Within r2SCAN, HfMn6Co6 (Immm, #71) is found to have a formation energy of -0.1 eV/atom.